Simulation summary

1. Ge(111) with one H on every top Ge atom after H→F exchange of 7.2 per nm², removal of one surface atom as GeF4(g), 1.25 nm² cell: r²SCAN+rVV10 (remark: not checked against measurements; an upper bound) lowest-energy removal cost among the sites examined, any ligands taken off the surface 4.15 eV